At the LDA+U level, the point defect N_{O} in SrCu₂O₂ [I4₁/amd, No. 141] (doped with 25% nitrogen) shows a total magnetic moment per cell of 0.915 μB and a largest local spin magnetic moment μ_spin of 0.352 μB.